Calculated properties

We ran r2SCAN + SOC on HgLiSBr in Pmma and found that its r2SCAN gap with SOC is 3.05 eV.
We ran r2SCAN on MoNb2Sb in Ama2 and found that its formation enthalpy is -0.26 eV per atom.
We ran r2SCAN on AuAg2Pt3 in P-3m1 and found that its rigidity modulus is 54.7 GPa, its modulus of elasticity is 150 GPa, its Poisson's ratio σ is 0.37, its ρ is 17.1 g cm⁻³, its bulk modulus (K) is 190 GPa and its universal anisotropy index A^U is 1.6.
We ran r2SCAN on Rh12Zr2Si7 in P-3 and found that its zirconium 4d density of states at the Fermi energy per eV per zirconium atom is 0.27, its rhodium 4d density of states at the Fermi energy per eV per rhodium atom is 0.21 and its silicon 3p density of states at the Fermi energy per eV per silicon atom is 0.072.
When Ca4AsTe2Cl in P2/m is calculated with r2SCAN+rVV10 shifted to the HSE06 gap, the refractive index at 589 nm nearly normal to the bc plane is 2.65, the b-axis refractive index at 589 nm is 2.67 and the refractive index (589 nm, 6° from c) is 2.73.
We ran r2SCAN on ordered Ba0.75Sr0.25Pd2 in R3m and found that its atomic volume is 21.1 Å3/atom.
We ran r2SCAN on AlPd12Zr3 in P4/mmm and found that its unscreened Drude plasma frequency ħω_p is 2.53 eV, its lowest of the three principal unscreened plasma energies is 1.74 eV, its energy of the lowest plasmon mode is 9.36 eV, its solar absorptance of an opaque sample is 43 %, its visible light transmittance of a 10 nm film is 9 % and its spectral width of the indefinite-permittivity range is 0.00 eV.
When HfY2Ge2 in P4/mbm is calculated with r2SCAN, the volume magnetization μ_0M is 0.025 T and the spin polarization at E_F is 16 %.
When MnScSi2 in Pbam is calculated with r2SCAN, the net magnetic moment μ is 0.00 μB per atom.
We ran r2SCAN on Nb3W2B6 in Cmmm and found that its density of states at the Fermi level is 0.34 per eV per atom.
We ran r2SCAN on In9Co2Sr in P6/mmm and found that its volume-specific absorption cross-section σ_abs/V of a small sphere in H₂O (400–700 nm) is 9.7 μm²/μm³ and its volume-specific absorption cross-section σ_abs/V of a small sphere in H₂O (700–1350 nm) is 2.9 μm²/μm³.
When C7H2NBr3 in P21/m is calculated with r2SCAN+rVV10, the m_e* at 25° from [101] is 1.2 mₑ, the m_e* at 6° from [10−1] is 4.1 mₑ and the electron effective mass along the b axis is 11 mₑ.
When ordered K1.5Na0.5ZnSn in Pm is calculated with HSE06, the calculated bandgap energy is 0.46 eV.
When Cs2In2As2O7 in Imm2 is calculated with r2SCAN, the formation enthalpy is -1.64 eV per atom.
When IrNi2B in Cmcm is calculated with r2SCAN, the calculated energy gap including spin-orbit interaction is 0.00 eV.
When CeCs2I4Br2 in C2/m is calculated with r2SCAN+rVV10, the energy offset between the first and second valence bands is 0.19 eV.